Calculated properties

HSE06 run on Ba2TiS4 (P21/m), Al on Ti's site finished: charge-state transition level (+1/-1) referenced to the VBM = 0.93 eV, charge-state transition level (+1/-1) under the CBM = 2.37 eV